First-principles data

We ran the RPA on the bulk modulus (on r2SCAN's orbitals) on VTiB4 [No. 191] and found that its bulk modulus by the RPA is 266 GPa. When Th2OsTe [P63/mmc] is calculated with the RPA on the bulk modulus (on r2SCAN's orbitals), the bulk modulus by the RPA is 92 GPa. We ran the RPA on the bulk modulus (on r2SCAN's orbitals) on Ru3Tc [No. 194] and found that its bulk modulus by the RPA is 326 GPa. When ZnIrRh2MgY [No. 156] is calculated with the RPA on the bulk modulus (on r2SCAN's orbitals), the bulk modulus by the RPA is 146 GPa. We ran the RPA on the bulk modulus (on r2SCAN's orbitals) on KFr2Sb [No. 216] and found that its bulk modulus by the RPA is 14 GPa. When Pd5Ge [No. 12] is calculated with the RPA on the bulk modulus (on r2SCAN's orbitals), the bulk modulus by the RPA is 183 GPa. When Ti4N5 [No. 87] is calculated with the RPA on the bulk modulus (on r2SCAN's orbitals), the bulk modulus by the RPA is 245 GPa. We ran the RPA on the bulk modulus (on r2SCAN's orbitals) on W2MgN4 [No. 166] and found that its bulk modulus by the RPA is 305 GPa. When TaCeC2 [No. 166] is calculated with the RPA on the bulk modulus (on r2SCAN's orbitals), the bulk modulus by the RPA is 222 GPa. We ran the RPA on the bulk modulus (on r2SCAN's orbitals) on Nb3MoN4 [P-6m2] and found that its bulk modulus by the RPA is 338 GPa. We ran the RPA on the bulk modulus (on r2SCAN's orbitals) on ReWC2 [No. 166] and found that its bulk modulus by the RPA is 318 GPa. When Cu3Au-type Ir3Zr is calculated with the RPA on the bulk modulus (on r2SCAN's orbitals), the bulk modulus by the RPA is 291 GPa.